Crystal & System & Theory & Result \\
\hline
first transition state in the aqueous cleavage of the Si-O bond of SiF3-OSi(OH)3 (a cluster model of SiO2) by water (helped by F⁻) & 3 further explicit waters, etchant at 1 mol/L, associative path; at this point: Si-O forms and 2 H transfers & ωB97M-V/SMD//B3LYP-D4 & bond order (Wiberg) of the Si–O linkage to the departing fragment 0.79; IAO partial charge of the central Si 2.11 e; IAO charge on the leaving O -1.02 e; Si-O WBO (bond being formed) 0.12 \\
TS1 structure for attack of HF on Si(OH)$_3$-OSiH$_3$ (a molecular model of SiO$_2$) leading to Si–O cleavage in water & 3 further explicit waters, etchant at 1 mol/L, associative path; at this point: Si-F forms and 2 H transfers & ωB97M-V/SMD//B3LYP-D4 & bond order (Wiberg) of the Si–O linkage to the departing fragment 0.63; IAO partial charge of the central Si 1.90 e; IAO charge on the leaving O -1.04 e; Si-F WBO (bond being formed) 0.27 \\
the first intermediate in the aqueous cleavage of the Si-O bond of Si(OPO(OH)2)(OSiH3)2-OSiH3 (a cluster model of SiO2) by HF & 3 further explicit waters, etchant at 1 mol/L, associative path; at this point: adduct & ωB97M-V/SMD//B3LYP-D4 & bond order (Wiberg) of the Si–O linkage to the departing fragment 0.67; IAO partial charge of the central Si 1.90 e; IAO charge on the leaving O -0.99 e; Si–F Wiberg index for the newly created bond 0.46 \\
second transition state in the aqueous cleavage of the Si-O bond of Si(OH)F2-OSiH3 (a cluster model of SiO2) by water (helped by H2PO4⁻) & 3 further explicit waters, etchant at 1 mol/L, associative path; at this point: H transfer & ωB97M-V/SMD//B3LYP-D4 & bond order (Wiberg) of the Si–O linkage to the departing fragment 0.65; IAO partial charge of the central Si 1.97 e; IAO charge on the leaving O -1.01 e \\
third transition state in the aqueous cleavage of the Si-O bond of Si(OSiH3)2(OH)-OSiH3 (a cluster model of SiO2) by water (helped by ethylenediamine) & 3 further explicit waters, etchant at 1 mol/L, associative path; at this point: Si-O breaks & ωB97M-V/SMD//B3LYP-D4 & bond order (Wiberg) of the Si–O linkage to the departing fragment 0.20; IAO partial charge of the central Si 1.87 e; IAO charge on the leaving O -1.02 e \\
intermediate in the aqueous cleavage of the Si-O bond of Si(OH)3-OC2H5 (a cluster model of deposited SiO2) by F⁻ & 3 further explicit waters, etchant at 1 mol/L, associative path; at this point: adduct & ωB97M-V/SMD//B3LYP-D4 & bond order (Wiberg) of the Si–O linkage to the departing fragment 0.52; IAO partial charge of the central Si 1.89 e; IAO charge on the leaving O -0.72 e; Si–F Wiberg index for the newly created bond 0.47 \\
second transition state in the aqueous cleavage of the Si-O bond of Si(OSiH3)2(CH3)-OSiH3 (a cluster model of a low-k organosilicate) by water (helped by H2PO4⁻) & 3 further explicit waters, etchant at 1 mol/L, associative path; at this point: H transfer & ωB97M-V/SMD//B3LYP-D4 & bond order (Wiberg) of the Si–O linkage to the departing fragment 0.48; IAO partial charge of the central Si 1.76 e; IAO charge on the leaving O -0.99 e \\
second transition state in the aqueous cleavage of the Si-O bond of Si(CH3)(OH)2-OSiH3 (a cluster model of a low-k organosilicate) by water (helped by H2PO4⁻) & 3 further explicit waters, etchant at 1 mol/L, associative path; at this point: Si-O breaks and H transfer & ωB97M-V/SMD//B3LYP-D4 & bond order (Wiberg) of the Si–O linkage to the departing fragment 0.39; IAO partial charge of the central Si 1.77 e; IAO charge on the leaving O -0.93 e \\
second intermediate in the aqueous cleavage of the Si-O bond of Si(OH)3-OSn(OH)3 (a cluster model of a silicate of Sn) by water (helped by H3PO4) & 3 further explicit waters, etchant at 1 mol/L, associative path; at this point: adduct & ωB97M-V/SMD//B3LYP-D4 & bond order (Wiberg) of the Si–O linkage to the departing fragment 0.63; IAO partial charge of the central Si 1.90 e; IAO charge on the leaving O -0.87 e \\
the sixth transition state in the aqueous cleavage of the Si-O bond of Si(NH2)3-OSiH3 (a cluster model of silicon oxynitride) by HF with H3O⁺ & 3 further explicit waters, etchant at 1 mol/L, its parts already together, associative path; at this point: Si-O breaks & ωB97M-V/SMD//B3LYP-D4 & bond order (Wiberg) of the Si–O linkage to the departing fragment 0.07; IAO partial charge of the central Si 1.85 e; IAO charge on the leaving O -0.91 e \\
the second intermediate in the aqueous cleavage of the Si-O bond of Si(CH=CH2)(OH)2-OSiH3 (a cluster model of a low-k film or a silane's monolayer) by water (helped by H3PO4) & 3 further explicit waters, etchant at 1 mol/L, associative path; at this point: adduct & ωB97M-V/SMD//B3LYP-D4 & bond order (Wiberg) of the Si–O linkage to the departing fragment 0.47; IAO partial charge of the central Si 1.75 e; IAO charge on the leaving O -0.99 e \\
transition state in the aqueous cleavage of the Si-O bond of Si(CH3)3-OSi(OH)3 (a cluster model of a silylated oxide or low-k film) by HF2⁻ with NH4⁺ & 3 further explicit waters, etchant at 1 mol/L, its parts already together, direct path with no adduct; at this point: Si-F forms, Si-O breaks and H transfer & ωB97M-V/SMD//B3LYP-D4 & bond order (Wiberg) of the Si–O linkage to the departing fragment 0.34; IAO partial charge of the central Si 1.54 e; IAO charge on the leaving O -0.93 e; Si-F WBO (bond being formed) 0.36 \\
the second intermediate in the aqueous cleavage of the Si-O bond of SiF2-O in the ring SiF2O(SiH2O)3 (a cluster model of SiO2) by water (helped by H3PO4) & 3 further explicit waters, etchant at 1 mol/L, associative path; at this point: adduct & ωB97M-V/SMD//B3LYP-D4 & bond order (Wiberg) of the Si–O linkage to the departing fragment 0.63; IAO partial charge of the central Si 1.95 e; IAO charge on the leaving O -0.99 e \\
third transition state in the aqueous cleavage of the Si-O bond of Si(OH)F2-OH by H3PO4 & 3 further explicit waters, etchant at 1 mol/L, associative path; at this point: Si-O breaks & ωB97M-V/SMD//B3LYP-D4 & bond order (Wiberg) of the Si–O linkage to the departing fragment 0.21; IAO partial charge of the central Si 2.03 e; IAO charge on the leaving O -0.74 e \\
fourth transition state in the aqueous cleavage of the Si-O bond of Si(OH)2(O⁻)-OSiH3 (a cluster model of SiO2 in an alkali) by water (helped by H3PO4) & 3 further explicit waters, etchant at 1 mol/L, associative path; at this point: Si-O breaks & ωB97M-V/SMD//B3LYP-D4 & bond order (Wiberg) of the Si–O linkage to the departing fragment 0.21; IAO partial charge of the central Si 1.90 e; IAO charge on the leaving O -0.87 e \\
fourth transition state in the aqueous cleavage of the Si-O bond of Si(OSiH3)F2-OSiH3 (a cluster model of SiO2) by H2F3⁻ & 3 further explicit waters, etchant at 1 mol/L, associative path; at this point: Si-O breaks & ωB97M-V/SMD//B3LYP-D4 & bond order (Wiberg) of the Si–O linkage to the departing fragment 0.07; IAO partial charge of the central Si 2.01 e; IAO charge on the leaving O -0.87 e \\
first transition state in the aqueous cleavage of the Si-O bond of SiF3-OAs(OH)2 (a cluster model of arsenic-doped oxide) by F⁻ & 3 further explicit waters, etchant at 1 mol/L, associative path; at this point: Si-F forms & ωB97M-V/SMD//B3LYP-D4 & bond order (Wiberg) of the Si–O linkage to the departing fragment 0.86; IAO partial charge of the central Si 2.07 e; IAO charge on the leaving O -0.97 e; Si-F WBO (bond being formed) 0.10 \\
TS1 structure for attack of HF on Si(OSiH$_3$)$_2$Cl-OSiH$_3$ (a molecular model of SiO$_2$) leading to Si–O cleavage in water & 3 further explicit waters, etchant at 1 mol/L, associative path; at this point: Si-F forms and 2 H transfers & ωB97M-V/SMD//B3LYP-D4 & bond order (Wiberg) of the Si–O linkage to the departing fragment 0.75; IAO partial charge of the central Si 1.76 e; IAO charge on the leaving O -1.00 e; Si-F WBO (bond being formed) 0.19 \\
second intermediate in the aqueous cleavage of the Si-O bond of SiF3-OSi(OH)3 (a cluster model of SiO2) by F⁻ & 3 further explicit waters, etchant at 1 mol/L, associative path; at this point: adduct & ωB97M-V/SMD//B3LYP-D4 & bond order (Wiberg) of the Si–O linkage to the departing fragment 0.57; IAO partial charge of the central Si 1.98 e; IAO charge on the leaving O -1.04 e \\
second intermediate along the pathway by which NH$_3$ breaks the Si–O bond of Si(OSiH$_3$)F$_2$-OSiH$_3$ (a cluster representing SiO$_2$) in water & 3 further explicit waters, etchant at 1 mol/L, associative path; at this point: adduct & ωB97M-V/SMD//B3LYP-D4 & bond order (Wiberg) of the Si–O linkage to the departing fragment 0.58; IAO partial charge of the central Si 1.89 e; IAO charge on the leaving O -0.99 e; Si–N Wiberg index for the newly created bond 0.45 \\
first transition state in the aqueous cleavage of the Si-O bond of SiF3-OAs(OH)2 (a cluster model of arsenic-doped oxide) by HF with H3O⁺ & 3 further explicit waters, etchant at 1 mol/L, its parts already together, associative path; at this point: Si-F forms and H transfer & ωB97M-V/SMD//B3LYP-D4 & bond order (Wiberg) of the Si–O linkage to the departing fragment 0.80; IAO partial charge of the central Si 2.07 e; IAO charge on the leaving O -0.96 e; Si-F WBO (bond being formed) 0.15 \\
the intermediate in the aqueous cleavage of the Si-O bond of Si(OH)2-O in the ring Si(OH)2O(SiH2O) (a cluster model of strained SiO2) by water (helped by H3PO4) & 3 further explicit waters, etchant at 1 mol/L, associative path; at this point: adduct & ωB97M-V/SMD//B3LYP-D4 & bond order (Wiberg) of the Si–O linkage to the departing fragment 0.54; IAO partial charge of the central Si 1.87 e; IAO charge on the leaving O -1.07 e \\
second transition state in the aqueous cleavage of the Si-O bond of Si(OH)3-OH by H2F3⁻ & 3 further explicit waters, etchant at 1 mol/L, associative path; at this point: Si-O breaks & ωB97M-V/SMD//B3LYP-D4 & bond order (Wiberg) of the Si–O linkage to the departing fragment 0.23; IAO partial charge of the central Si 1.95 e; IAO charge on the leaving O -0.76 e \\
second transition state in the aqueous cleavage of the Si-O bond of Si(OH)3-OH by acetic acid & 3 further explicit waters, etchant at 1 mol/L, associative path; at this point: Si-O breaks & ωB97M-V/SMD//B3LYP-D4 & bond order (Wiberg) of the Si–O linkage to the departing fragment 0.23; IAO partial charge of the central Si 1.90 e; IAO charge on the leaving O -0.73 e \\
the first transition state in the aqueous cleavage of the Si-O bond of Si(OSiH3)(OH)2-OH (a cluster model of SiO2) by H3PO4 & 3 further explicit waters, etchant at 1 mol/L, associative path; at this point: Si-O forms and H transfer & ωB97M-V/SMD//B3LYP-D4 & bond order (Wiberg) of the Si–O linkage to the departing fragment 0.60; IAO partial charge of the central Si 1.89 e; IAO charge on the leaving O -0.79 e; Si-O WBO (bond being formed) 0.41 \\
the first transition state in the aqueous cleavage of the Si-O bond of Si(OH)3-OCH3 (a cluster model of deposited SiO2) by acid hydrolysis with H3O⁺ & 3 further explicit waters, etchant at 1 mol/L, associative path; at this point: Si-O forms and H transfer & ωB97M-V/SMD//B3LYP-D4 & bond order (Wiberg) of the Si–O linkage to the departing fragment 0.53; IAO partial charge of the central Si 1.89 e; IAO charge on the leaving O -0.65 e; Si-O WBO (bond being formed) 0.30 \\
the first intermediate in the aqueous cleavage of the Si-O bond of Si(OSiH3)(OH)F-OSiH3 (a cluster model of SiO2) by water (helped by H3PO4) & 3 further explicit waters, etchant at 1 mol/L, associative path; at this point: adduct & ωB97M-V/SMD//B3LYP-D4 & bond order (Wiberg) of the Si–O linkage to the departing fragment 0.69; IAO partial charge of the central Si 1.92 e; IAO charge on the leaving O -1.02 e \\
Si(OSiH$_3$)$_3$-OH cluster model of SiO$_2$ at the first transition state of silicon–oxygen bond scission by HF$_2$⁻ in water & 3 further explicit waters, etchant at 1 mol/L, associative path; at this point: Si-F forms and 2 H transfers & ωB97M-V/SMD//B3LYP-D4 & bond order (Wiberg) of the Si–O linkage to the departing fragment 0.73; IAO partial charge of the central Si 1.90 e; IAO charge on the leaving O -0.88 e; Si-F WBO (bond being formed) 0.18 \\
the intermediate in the aqueous cleavage of the Si-O bond of Si(OH)3-OSi(OH)3 (a cluster model of SiO2) by F⁻ & 4 further explicit waters, etchant at 1 mol/L, associative path; at this point: adduct & ωB97M-V/SMD//B3LYP-D4 & bond order (Wiberg) of the Si–O linkage to the departing fragment 0.57; IAO partial charge of the central Si 1.91 e; IAO charge on the leaving O -1.05 e; Si–F Wiberg index for the newly created bond 0.47 \\
third transition state in the aqueous cleavage of the Si-O bond of Si(OH)2-O in the ring Si(OH)2O(Si(OH)2O)3 (a cluster model of SiO2) by HF2⁻ & 3 further explicit waters, etchant at 1 mol/L, associative path; at this point: H transfer & ωB97M-V/SMD//B3LYP-D4 & bond order (Wiberg) of the Si–O linkage to the departing fragment 0.41; IAO partial charge of the central Si 1.92 e; IAO charge on the leaving O -0.91 e \\
first transition state in the aqueous cleavage of the Si-O bond of Si(CH3)(OH)2-OSiH3 (a cluster model of a low-k organosilicate) by H3PO4 with H3O⁺ & 3 further explicit waters, etchant at 1 mol/L, its parts already together, associative path; at this point: Si-O forms and H transfer & ωB97M-V/SMD//B3LYP-D4 & bond order (Wiberg) of the Si–O linkage to the departing fragment 0.65; IAO partial charge of the central Si 1.80 e; IAO charge on the leaving O -1.03 e; Si-O WBO (bond being formed) 0.23 \\
first transition state in the aqueous cleavage of the Si-O bond of Si(OSiH3)2(CH3)-OSiH3 (a cluster model of a low-k organosilicate) by OH⁻ with N(CH3)4⁺ & 3 further explicit waters, etchant at 1 mol/L, its parts already together, associative path; at this point: Si-O forms & ωB97M-V/SMD//B3LYP-D4 & bond order (Wiberg) of the Si–O linkage to the departing fragment 0.71; IAO partial charge of the central Si 1.78 e; IAO charge on the leaving O -1.00 e; Si-O WBO (bond being formed) 0.17 \\